monoclinic C$_{6}$HBr$_{2}$N$_{3}$O$_{6}$ in C2, at 3 GPa / rVV10 (remark: without LO-TO splitting) / ω$_{max}$(Γ): 3182 cm⁻¹
tetragonal ZnFeTa$_{2}$ in P4/mmm / DFT (r2SCAN) (remark: without LO-TO splitting) / ω$_{max}$(Γ): 209 cm⁻¹
cubic Ga$_{3}$Y in Pm$\bar{3}$m / DFT (PBEsol) (remark: without LO-TO splitting) / ω$_{max}$(Γ): 212 cm⁻¹
tetragonal Ag$_{5}$Y$_{2}$Si$_{2}$ in P4/mmm / SevenNet-l3i5 (machine-learned potential) (remark: without LO-TO splitting) / ω$_{max}$(Γ): 441 cm⁻¹
RbKNaSb in P63mc / PET-MAD-S 1.6+D3(BJ) (machine-learned potential) (remark: without LO-TO splitting) / ω$_{max}$(Γ): 152 cm⁻¹
cubic Mg$_{5}$La in F$\bar{4}$3m / hybrid DFT (HSE06) (remark: without LO-TO splitting) / ω$_{max}$(Γ): 322 cm⁻¹
orthorhombic Ga$_{2}$PtLa in Cmcm / PET-MAD-S 1.6 (machine-learned potential) (remark: without LO-TO splitting) / ω$_{max}$(Γ): 200 cm⁻¹
tetragonal Al$_{4}$CuRh$_{3}$ in P4/mmm / DFT (PBEsol) (remark: without LO-TO splitting) / ω$_{max}$(Γ): 398 cm⁻¹
monoclinic ZrHgAg$_{2}$S$_{2}$Te$_{2}$ in C2 / PET-MAD-S 1.6 (machine-learned potential) (remark: without LO-TO splitting) / ω$_{max}$(Γ): 357 cm⁻¹
orthorhombic HgTa$_{3}$N in Cmcm / DFT (PBEsol) (remark: without LO-TO splitting) / ω$_{max}$(Γ): 669 cm⁻¹
tetragonal Zn$_{2}$AuEuGe in I4mm / hybrid DFT (HSE06) (remark: without LO-TO splitting) / ω$_{max}$(Γ): 201 cm⁻¹
rhombohedral ordered HgS$_{0.5}$Te$_{0.5}$ in R3m / rev-vdW-DF2 (remark: without LO-TO splitting) / ω$_{max}$(Γ): 227 cm⁻¹
monoclinic Y$_{3}$ScGeBiS$_{2}$ in Pm / PET-OMat-S (machine-learned potential) (remark: without LO-TO splitting) / ω$_{max}$(Γ): 268 cm⁻¹
Rh7Zn in Fm-3m / DFT (PBEsol) (remark: without LO-TO splitting) / ω$_{max}$(Γ): 264 cm⁻¹
triclinic C$_{24}$H$_{18}$N$_{6}$ in P$\bar{1}$, at 1.5 GPa / rVV10 (remark: doubtful: the cell isn't fully relaxed; without LO-TO splitting) / ω$_{max}$(Γ): 3199 cm⁻¹
monoclinic Al$_{6}$NP$_{3}$As$_{2}$ in Pm / GFN1-xTB (tight binding) (remark: without LO-TO splitting) / ω$_{max}$(Γ): 475 cm⁻¹